DFT results

r2SCAN run on Yb2MgMnCo4Ni (space group Imma) finished: density = 8.90 g/cm³, energy above competing phases = 63 meV/atom, cohesive energy = 3.70 eV/atom, states at Fermi level = 1.12 per eV per atom
r2SCAN run on RhPdSi (space group F-43m) finished: density = 8.92 g/cm³, energy above competing phases = -9 meV/atom, cohesive energy = 5.49 eV/atom, states at Fermi level = 0.39 per eV per atom
r2SCAN run on Nb3MoN6 (space group Pmc21) finished: density = 7.75 g/cm³, energy above competing phases = 13 meV/atom, cohesive energy = 6.34 eV/atom, states at Fermi level = 0.11 per eV per atom
r2SCAN run on FeRhPt4 (space group P2/m) finished: density = 17.67 g/cm³, energy above competing phases = 49 meV/atom, cohesive energy = 5.64 eV/atom, states at Fermi level = 0.79 per eV per atom
r2SCAN run on V2PtC (space group P63/mmc) finished: density = 10.96 g/cm³, energy above competing phases = 21 meV/atom, cohesive energy = 6.30 eV/atom, states at Fermi level = 0.56 per eV per atom
rev-vdW-DF2 run on SrH2S4 (space group P21/c) finished: density = 2.66 g/cm³
r2SCAN+U+rVV10 run on cobalt tellurite (space group R-3) finished: density = 5.34 g/cm³, energy above competing phases = 31 meV/atom
r2SCAN+U+rVV10 run on Cu5Al5GeO12 (space group Pm) finished: density = 5.18 g/cm³, energy above competing phases = 31 meV/atom
r2SCAN run on MnCo5Ga6 (space group Immm) finished: density = 8.82 g/cm³, energy above competing phases = 42 meV/atom, cohesive energy = 3.83 eV/atom, states at Fermi level = 0.31 per eV per atom
r2SCAN run on KBeP (space group P63/mmc) finished: density = 2.11 g/cm³, energy above competing phases = 34 meV/atom, cohesive energy = 3.25 eV/atom
r2SCAN run on Ni16Ge15Te (space group Pm) finished: density = 8.19 g/cm³, energy above competing phases = 31 meV/atom, cohesive energy = 4.45 eV/atom, states at Fermi level = 0.32 per eV per atom
r2SCAN run on Ca4SiTe2 (space group I-42d) finished: density = 3.61 g/cm³, energy above competing phases = 59 meV/atom, cohesive energy = 3.78 eV/atom